Calculated properties

Within r2SCAN+rVV10, Bi₄Zr (I-42m) is found to have a Fermi-level DOS projected onto Zr 4d orbitals (per eV per Zr atom) of 0.74, a Fermi-level DOS projected onto Bi 6s orbitals (per eV per Bi atom) of 0.016 and a Fermi-level DOS projected onto Bi 6p orbitals (per eV per Bi atom) of 0.44. Within r2SCAN, Au₂ScLa₂ (P4/mbm) is found to have a mean Bader atomic volume of lanthanum of 23.8 Å^3, a mean Bader atomic volume of scandium of 21.7 Å^3 and a mean Bader atomic volume of gold of 32.8 Å^3. Within r2SCAN+rVV10, Ag₂Ba₂S₃ (C2/m) is found to have an effective electron mass at 17° to the [10−1] direction of 0.32 m_0, an electron effective mass me* along the b direction of 0.40 m_0 and an effective electron mass at 12° to the [101] direction of 0.43 m_0. Within r2SCAN+rVV10, TbDyNBrCl2 (C2/m) is found to have a hole effective mass along [010] of 0.84 m_0. BeRb₂Cs₂As₂ (R-3m) was studied in r2SCAN+rVV10, where its electric field gradient Vzz at Cs equals -0.89 ×10²¹ V/m², its ηQ(Cs) equals 0.00, its abs(CQ) for Cs equals 0.074 MHz, its highest Cs NQR frequency equals 0.016 MHz, its electric field gradient Vzz at Rb equals 5.72 ×10²¹ V/m² and its ηQ(Rb) equals 0.00. orthorhombic silver(I) nitrate was studied in r2SCAN shifted to the HSE06 gap, where its refractive index n (λ → ∞) equals 1.81, its electronic dielectric constant equals 3.29, its n(589 nm) equals 1.86, its Δn (long-wavelength limit) equals 0.140, its Δn(589 nm) equals 0.149 and its Abbe no. equals 26. When AgNO3 (Pbca) is measured, the refractive index is 1.729 (at 589 nm). ZnLa₂S₄ (Pnma) was studied in r2SCAN+rVV10, where its mean Bader atomic volume of lanthanum equals 21.7 Å^3, its mean Bader atomic volume of zinc equals 13.6 Å^3 and its mean Bader atomic volume of sulfur equals 33.4 Å^3. TiNiF₆ (R-3) was studied in r2SCAN+U, where its maximum local spin magnetic moment μ_spin within a sphere equals 1.76 Bohr magnetons. ZrFe4B (P6/mmm) was studied in r2SCAN, where its Fermi-level DOS projected onto Zr 4d orbitals (per eV per Zr atom) equals 0.57, its Fermi-level DOS projected onto Fe 3d orbitals (per eV per Fe atom) equals 0.51 and its Fermi-level DOS projected onto B 2p orbitals (per eV per B atom) equals 0.21. inverse spinel nickel manganite (Imma) was studied in r2SCAN+U, where its Ni 3d orbital occupancy per atom equals 8.2, its occupied Ni 3d band centre relative to the VBM equals -2.85 eV, its Mn 3d orbital occupancy per atom equals 5.0, its occupied Mn 3d band centre relative to the VBM equals -3.76 eV, its O 2p orbital occupancy per atom equals 5.1 and its occupied O 2p band centre relative to the VBM equals -4.02 eV. Within r2SCAN+rVV10 shifted to the HSE06 gap, CdYLiCl₆ (P-31c) is found to have a direct-transition absorption onset at α = 1 × 10⁴ cm⁻¹ of 5.82 eV, a theoretical absorption threshold measured from the band-gap energy of 0.15 eV, a direct-transition absorption onset at α = 10 × 10⁴ cm⁻¹ of 6.01 eV, a direct absorption coefficient at 589 nm of 0.00 per μm and a theoretical maximum power conversion efficiency of a 0.5 μm thick solar cell from direct absorption of 0.0 %. Fe₃Y (P6₃/mmc) was studied in r2SCAN, where its logarithmic volume derivative of the magnetic moment equals 0.75 and its bulk modulus B equals 106 GPa. Rh₃NiLa₂Si₄ (P-4m2) was studied in r2SCAN, where its La 5d orbital occupancy per atom equals 2.2, its occupied La 5d band centre relative to EF equals -2.82 eV, its La 4f orbital occupancy per atom equals 0.2, its occupied La 4f band centre relative to EF equals -2.01 eV, its Ni 3d orbital occupancy per atom equals 8.8 and its occupied Ni 3d band centre relative to EF equals -2.23 eV. Within r2SCAN, Co₃La₆Te (P2₁/m) is found to have a shortest La–Co distance of 2.55 Å and a shortest La–Te distance of 3.37 Å. Within r2SCAN+U, CrPO4 (Pnma) is found to have a separation of the two highest valence bands in the VBM spin channel of 0.00 eV. Within r2SCAN, Ni₂YGeP (I4mm) is found to have an interband part of Im ε(ω) at a photon energy of 3 eV of 11 and an interband part of Im ε(ω) at a photon energy of 5 eV of 8.6.